Simulation summary

With r2SCAN+rVV10 with HSE06 band edges, we obtain for a lead selenide (100) [Fm-3m]/calcium peroxide (001) [I4/mmm] heterostructure a valence band offset of PbSe with respect to CaO2 of 2.16 eV and a conduction band offset of PbSe with respect to CaO2 of -2.64 eV.
With r2SCAN+rVV10 with HSE06 band edges, we obtain for a MgBe2N2(0001) [P-3m1]/copper(I) iodide (0001)B [P6_3mc] heterostructure, fit 2 a valence band offset of MgBe2N2 with respect to CuI of -0.184 eV and a conduction band offset of MgBe2N2 with respect to CuI of 2.65 eV.
With r2SCAN+rVV10 with HSE06 band edges, we obtain for a ZrGeTe4(010) [Cmc2_1]/Bi2TeO6(010) [Cmce] heterostructure a valence band offset of ZrGeTe4 with respect to Bi2TeO6 of 2.61 eV and a conduction band offset of ZrGeTe4 with respect to Bi2TeO6 of 0.279 eV.
Calculations on a calcium stannate (0001) [R-3]/tungsten diselenide (0001) [P6_3/mmc] heterostructure with r2SCAN+rVV10 with HSE06 band edges yield a valence band offset of CaSnO3 with respect to WSe2 of -1.71 eV and a conduction band offset of CaSnO3 with respect to WSe2 of 1.67 eV.
With r2SCAN+rVV10 with HSE06 band edges, we obtain for a strontium sulfide (100) [Fm-3m]/magnesium fluoride (100) [P4_2/mnm] heterostructure a valence band offset of SrS with respect to MgF2 of 5.73 eV and a conduction band offset of SrS with respect to MgF2 of -0.485 eV.
With r2SCAN+rVV10 with HSE06 band edges, we obtain for C2/m Al2O3(100) on Cmce Bi2TeO6(110) a valence band offset of Al2O3 with respect to Bi2TeO6 of -0.00517 eV and a conduction band offset of Al2O3 with respect to Bi2TeO6 of 3.67 eV.
Calculations on a carbon(110) [Fd-3m]/YNiSb(110) [F-43m] heterostructure with r2SCAN+rVV10 with HSE06 band edges yield a valence band offset of C with respect to YNiSb of -1.13 eV and a conduction band offset of C with respect to YNiSb of 3.78 eV.
With r2SCAN+rVV10 with HSE06 band edges, we obtain for I-42m Ag2BaGeS4(100) on I-42d CuGaSe2(101) a valence band offset of Ag2BaGeS4 with respect to CuGaSe2 of -0.159 eV and a conduction band offset of Ag2BaGeS4 with respect to CuGaSe2 of 0.104 eV.
Calculations on P21/c Ba2Bi2O5(100) on R-3 BaSnF6(11-20) with r2SCAN+rVV10 with HSE06 band edges yield a valence band offset of Ba2Bi2O5 with respect to BaSnF6 of 4.94 eV and a conduction band offset of Ba2Bi2O5 with respect to BaSnF6 of -0.0848 eV.
With r2SCAN+rVV10 with HSE06 band edges, we obtain for a RbO(001) [Immm]/gallium arsenide (100) [F-43m] heterostructure a valence band offset of RbO with respect to GaAs of 0.194 eV and a conduction band offset of RbO with respect to GaAs of 2.39 eV.
Calculations on a rubidium fluoride (100) [Fm-3m]/scandium nitride (100) [Fm-3m] heterostructure with r2SCAN+rVV10 with HSE06 band edges yield a valence band offset of RbF with respect to ScN of -5.61 eV and a conduction band offset of RbF with respect to ScN of 1.21 eV.
With r2SCAN+rVV10 with HSE06 band edges, we obtain for a 4H silicon carbide (10-10)/Rb2PtS2(011) [Immm] heterostructure a valence band offset of SiC with respect to Rb2PtS2 of -0.578 eV and a conduction band offset of SiC with respect to Rb2PtS2 of 0.154 eV.